Calculated properties

## reaction 1/2 [RhCl(CO)2]2(g) + 1/2 [AlCl3]2(g) + 2 H2(g) → RhAl(s) + 2 CO(g) + 4 HCl(g)
CCSD(T) with measured sublimation enthalpies and rev-vdW-DF2's formation energy of the solid results
reaction enthalpy ΔH at T = 298 K: 2.52 eV

## amorphous 3:1:2 indium-gallium-zinc oxide, nearest metal to an H on metal at interstitial H (charge -1)
HSE06 ΔSCF on r2SCAN geometries results
remark: not checked against measurements; a learned potential made the glass; some sites include a lasting rearrangement of the glass; most sites probably have a lower form
1σ spread of the In 3d core-level binding-energy shift over 8 sites where that atom is In: 0.22 eV

## rutile TiO$_{2}$, (111)-oriented film under +1% biaxial strain, space group C2/c, axes of the ideal rutile cell with a ≤ b, single domain, 0 K, constant strain
r2SCAN+rVV10 with PBEsol's Born charges and ε∞ results
remark: this method missed its lab check; its symmetry isn't settled; undoped rutile TiO2 comes out much too soft
average static dielectric constant: 372
out-of-plane static dielectric constant: 315
static dielectric tensor component ε$_{aa}$: 277
static dielectric constant along b: 277
c-axis static κ: 560

## SiCl$_{4}$* → SiCl$_{3}$* + Cl* on Rh(211)
r2SCAN+rVV10//rev-vdW-DF2 results
remark: not checked against measurements; the slab's lower magnetic state isn't used
ΔE$_{r}$ (each adsorbed species calculated separately): -2.41 eV

## α-quartz SiO2 (P3221), As on Si's site next to C on Si's site, charge 0, spin 1/2, about C1 symmetry, nucleus: O with 1 Si at 1.62 Å and 1 As at 1.73 Å, 1.73 Å from the atom with the most spin, the lower in isotropic coupling's size of 2 such
DFT-HSE06 results
remark: this charge is never the stable one
a$_{iso}$(¹⁷O): -19.4 MHz
oxygen-17 anisotropic hyperfine constant b, defined by A∥ = a + 2b: -6.97 MHz
electric quadrupole interaction constant eQV_zz/h of O-17: -8.24 MHz
electric field gradient asymmetry parameter: 0.32
atomic spin population (Voronoi partitioning): 0.036 electrons
l = 0 projected spin population in the atom's PAW sphere: 0.002 electrons

## ZrO2 (Pca21), interstitial Zn
r2SCAN with HSE06 band edges results
remark: a lower state may be missing; a further charge may be stable
upper limit of the stable charge-state range: 2 e
lowest stable defect charge state: 0.00 e

## tungsten carbide (P$\bar{6}$m2), chlorine atoms randomly occupying carbon lattice sites, 6% of C sites, equivalent to 2.9 per 100 total lattice sites
DFT-PBEsol results
RMS atomic displacement from lattice sites: 0.05 Å
largest principal strain against the perfect crystal at equal volume (in any cell, uncertain by up to 2 points): 0.1 %

## Na + Tc system (two neutral atoms in free space), lowest-energy state found, zero impact parameter, as a function of c.m. collision energy
scalar-relativistic PBE0 results
remark: not checked against measurements
apsis of the collision at 1 eV: 2.035 Å
apsis of the collision at 3 eV: 1.827 Å
apsis of the collision at 10 eV: 1.518 Å
apsis of the collision at 30 eV: 1.249 Å
apsis of the collision at 100 eV: 0.954 Å
apsis of the collision at 300 eV: 0.702 Å

## production of OH⁻ plus WCl$_{2}$ by dissociative attachment of a free electron to vapor-phase WCl$_{2}$(OH)
ωB97M-V//ωB97X-D3(BJ) results
remark: not checked against measurements; a ground state's spin is unsure
reaction threshold energy from thermochemistry at 0 K: 3.15 eV

## amorphous In-Zn-O with In:Zn = 1:3, O atom (bonded to 1 In and 3 Zn; to 1 In and 4 Zn without the defect; 3.76 Å from the defect) at interstitial H (charge -1; as a hydroxyl; nearest metals Zn at 2.3 Å, Zn at 2.4 Å, In at 2.7 Å, Zn at 2.7 Å and Zn at 2.8 Å)
HSE06 on r2SCAN geometries results
remark: such values missed their lab check; a learned potential made the glass; it may ionize in a larger cell; metals trap two of the electrons, and in HSE06 such forms are almost never as stable as charge +1; the sign means little, as η is near 1
¹⁷O quadrupolar coupling constant C_Q: -3.18 MHz

## wurtzite AlN doped with 8.33% In on the cation sites, with the dopants aligned in continuous columns along the c axis, no applied stress or strain, Al$_{44}$In$_{4}$N$_{48}$ cell, mono-domain
DFT-HSE06 results
remark: not checked against measurements
stiffness tensor element c$_{11}$: 386 GPa
stiffness tensor element c$_{12}$: 138 GPa
stiffness tensor element c$_{13}$: 107 GPa
stiffness tensor element c$_{33}$: 374 GPa
stiffness tensor element c$_{44}$: 114 GPa

## aqueous reaction H3PO4 + Zn(OH)(OGa(OH)2(H2O))(H2O)2 → Zn(OH)(OP(O)(OH)2)(H2O)2 + Ga(OH)3(H2O), 1 mol dm⁻³ in pure water, undissociated forms, no explicit solvent
PBE0-D3(BJ)/SMD//B3LYP-D4 results
remark: checked against only a few measurements
Δ$_{r}$G(25 °C): -5.7 kJ mol⁻¹

## c-indium oxide, $\mathrm{N_{O}}$, charge +3, spin 1, about C1 symmetry, nucleus: O with 4 In at 2.06 to 2.30 Å, 3.22 Å from the atom with the most spin
r2SCAN on HSE06 geometries results
remark: in a test radical the isotropic part was over 25% off the all-electron value
a$_{iso}$(¹⁷O): -2.48 MHz
oxygen-17 anisotropic hyperfine constant b, defined by A∥ = a + 2b: -2.27 MHz

## 2H-tungsten diselenide, $\mathrm{O_{Se}}$–$\mathrm{O_{Se}}$ center, 2H polytype, at the measured lattice, charge 0, atom: Se with 3 W at 2.52 to 2.55 Å and 1 O at 3.23 Å, 3.2 Å from the defect
HSE06 ΔSCF on r2SCAN geometries results
remark: such values missed their lab check, which had only other elements
Se 3d BE shift vs. pristine crystal: 0.05 eV

## clean (0001) facet of Ru, reaction Hf(OtBu)4 → C16H35HfO4* + H* (by C-H scission; Hf(OtBu)4 = tetrakis(tert-butoxo)hafnium) at a full inhibitor layer of trimethoxy(propyl)silane (bound by Si(nPr)(OMe)3 → SiC6H15O3* + ½ H2; 1.9 per nm²), 1.57 nm² supercell
optB88-vdW//r2SCAN+rVV10 results
remark: not checked against measurements; an unconfirmed saddle; the inhibitors move aside, over an unknown barrier
transition-state energy referenced to the reactants at infinite separation: 0.28 eV
activation barrier relative to the adsorbed state: 1.61 eV
shift of the transition-state energy by the inhibitor, inhibited less uninhibited surface, each at its best site: 2.00 eV

## GaFCl⁻ formation by electron attachment to gas-phase GaFCl$_{2}$ with loss of a neutral chlorine atom
PBE0-D3(BJ)//ωB97X-D3(BJ) results
remark: not checked against measurements
reaction threshold energy from thermochemistry at 0 K: 1.15 eV